DFT results

- YLuO₃ (space group R32), -2% (11-20) biaxial strain: PBE energy relative to the unstrained cell 8.780 meV/atom, mean in-plane stress, positive in tension -4.767 GPa
- Si₂GeO₆ (space group C2), +2.25% (001) biaxial strain: PBEsol energy relative to the unstrained cell 2.629 meV/atom, mean in-plane stress, positive in tension 1.606 GPa